DFT results

Compound, Symmetry, System, Functional, Zero phonon line (electron capture at charge -1) [eV], Relaxation energy (electron capture at charge -1) [eV], Mean phonon energy (electron capture at charge -1) [meV], Lower bound on the Huang Rhys factor (electron capture at charge -1), Classical barrier to nonradiative capture (electron capture at charge -1) [eV], Emission peak if radiative (electron capture at charge -1) [eV]
GaAl3P4, P-43m, "B on P's site, an ordered alloy", HSE, 1.11, 0.36, 47, 7.6, 0.40, 0.76